According to MS0, ordered SnSe0.5Te0.5 [Cm, no. 8] has a directionally averaged hole effective mass (harmonic mean) of 0.146 m_e.
At the DFT-PBEsol level, Ga4GeO4 [Cmc21] shows a directionally averaged hole effective mass (harmonic mean) of 2.425 m_e.
According to rVV10, AsOF [Cc, no. 9] has a directionally averaged hole effective mass (harmonic mean) of 1.509 m_e.
At the r2SCAN+D3(BJ) level, C12H12F4CuN2 [P-1, no. 2] (remark: doubtful) shows a directionally averaged hole effective mass (harmonic mean) of 5.827 m_e.
According to HSE06+D3, monosilane (SiH4) [I-43m, no. 217] (-2.4% biaxial strain in the (111) plane) (remark: doubtful) has a directionally averaged hole effective mass (harmonic mean) of 1.350 m_e.
According to DFT-r2SCAN, Zn4Hg2Cd2SeS7 [Pm, no. 6] (+4.5% shear strain between [010] and [001]) has a directionally averaged hole effective mass (harmonic mean) of 0.371 m_e, a ΔE vs. the undeformed cell of 2.431 meV atom⁻¹ and a shear stress of 0.743 GPa.
According to DFT-r2SCAN, PbSi4O9 [P-6c2] has a directionally averaged hole effective mass (harmonic mean) of 2.861 m_e, a Voigt–Reuss–Hill shear modulus of 62.23 GPa, a polycrystalline Young's modulus (Hill) of 164.2 GPa, a c11 of 238.0 GPa and a c12 of 82.45 GPa.
According to vdW-DF3-opt2, NbAu3SeTe3 [R3m, no. 160] has a directionally averaged hole effective mass (harmonic mean) of 0.264 m_e.
At the r2SCAN+D3(BJ) level, C5H5Cl3Zr [P2_1/m, no. 11] (at 1.5 GPa) shows a directionally averaged hole effective mass (harmonic mean) of 2.550 m_e.
At the DFT-r2SCAN level, TiSnPb2O6 [Fm-3m, no. 225] (+2.25% biaxial strain in the (001) plane, other dimensions held) (remark: doubtful) shows a directionally averaged hole effective mass (harmonic mean) of 0.558 m_e.
At the DFT-r2SCAN level, fluorite calcium difluoride (-1.5% biaxial strain in the (110) plane) shows a directionally averaged hole effective mass (harmonic mean) of 1.918 m_e, a ΔE vs. the undeformed cell of 3.032 meV atom⁻¹ and a mean in-plane normal stress in the tension-positive convention of -2.471 GPa.
According to DFT (LDA), SnTeS4 [P2/m, no. 10] (remark: doubtful) has a directionally averaged hole effective mass (harmonic mean) of 0.631 m_e.
At the DFT-PBEsol level, TaMg2N3 [C2/m, no. 12] shows a directionally averaged hole effective mass (harmonic mean) of 0.503 m_e, a Voigt–Reuss–Hill shear modulus of 142.8 GPa, a polycrystalline Young's modulus (Hill) of 343.9 GPa, a Poisson's ratio νH in the Hill approximation of 0.204 and a longitudinal sound velocity vl (polycrystalline) of 7.270 km/s.
At the DFT-r2SCAN level, Al4Se4TeS [Pmm2, no. 25] (+1.5% biaxial strain in the (100) plane) shows a directionally averaged hole effective mass (harmonic mean) of 1.613 m_e, a ΔE vs. the undeformed cell of 2.506 meV atom⁻¹ and a mean in-plane normal stress in the tension-positive convention of 0.975 GPa.
At the DFT-r2SCAN level, BaSbH [P1] (+3% biaxial strain in the (010) plane) shows a directionally averaged hole effective mass (harmonic mean) of 0.593 m_e.
According to DFT-r2SCAN, CuRb2BrCl2I [Amm2, no. 38] (remark: not the ground state; doubtful) has a directionally averaged hole effective mass (harmonic mean) of 3.396 m_e.